DFT results

formula	system	theory	nearest Al neighbor distance of the Ni solute [Å]	nearest Ir neighbor distance of the Ni solute [Å]	Bader charge of the Ni solute [e]	m_Hirshfeld of the Ni solute [μB]	atomic volume of the Ni solute (Voronoi) [Å3]
Ni substituting for Al at the Σ5 (310)[001] symmetric tilt grain boundary in CsCl-type IrAl	most stable site, one solute atom per 0.85 nm²	r2SCAN	2.30	2.60	-0.14	0.50	14.3